Calculated properties

Q: What does DFT (PBEsol) give for the (11-20) surface of Mg2PtAl (P63/mmc) (10.9 Å film)?
A: The density of electronic states g(E) within roughly 0.2 eV on either side of the Fermi level is 0.461 states/eV per atom.

Task: estimate the HSE12s result for SrY₄In₅(101) (P4/mmm) (film 11.1 angstroms in thickness) (remark: doubtful).
Answer: density of electronic states g(E) within roughly 0.2 eV on either side of the Fermi level 0.670 states/eV per atom

Task: estimate the optB88-vdW result for a (001)-oriented film of MgTaGe (with a thickness of about 14 Å, orientation given in the ordered crystal's own axes).
Answer: density of electronic states g(E) within roughly 0.2 eV on either side of the Fermi level 0.589 states/eV per atom

Task: estimate the vdW-DF3-opt2 result for La₂Co₂Ge₂N(010) (C2/m) (film 5.9 angstroms in thickness).
Answer: density of electronic states g(E) within roughly 0.2 eV on either side of the Fermi level 0.937 states/eV per atom

Q: What does HSE06 hybrid DFT give for Hf₂Mo₂C₃(001) (C2/m) (film 15.6 angstroms in thickness)?
A: The density of electronic states g(E) within roughly 0.2 eV on either side of the Fermi level is 0.332 states/eV per atom.

Task: estimate the r2SCAN meta-GGA result for In(001) (P4₁32) (film 8.1 angstroms in thickness) (remark: doubtful).
Answer: density of electronic states g(E) within roughly 0.2 eV on either side of the Fermi level 0.408 states/eV per atom

Q: What does DFT (PBEsol) give for WRuNiSi₃(112̄0) (R3m) (film 3.9 angstroms in thickness)?
A: The density of electronic states g(E) within roughly 0.2 eV on either side of the Fermi level is 0.753 states/eV per atom.

Task: estimate the rVV10 result for a 2D slab of Zr₃VSe₈ (R3̄m) (1-layer).
Answer: density of electronic states g(E) within roughly 0.2 eV on either side of the Fermi level 0.458 states/eV per atom, spin polarization ratio near the Fermi energy 85.19 % and maximum atom-resolved spin moment 1.277 Bohr magnetons

Task: estimate the DFT (PBEsol) result for Cu₄ZnAl (C2/m).
Answer: density of electronic states g(E) within roughly 0.2 eV on either side of the Fermi level 0.267 states/eV per atom

Q: What does HSE06 hybrid DFT give for a (11-20) film of Sc2SnN (about 10 Å thick (on the ordered crystal's own axes))?
A: The density of electronic states g(E) within roughly 0.2 eV on either side of the Fermi level is 0.361 states/eV per atom.

Q: What does DFT (PBEsol) give for RhIn₂(101̄0) (P6̄2m) (film 19.2 angstroms in thickness)?
A: The density of electronic states g(E) within roughly 0.2 eV on either side of the Fermi level is 0.442 states/eV per atom.

Q: What does EV93 give for ScZrSnC(112̄0) (P6₃mc) (film 8.3 angstroms in thickness)?
A: The density of electronic states g(E) within roughly 0.2 eV on either side of the Fermi level is 0.575 states/eV per atom.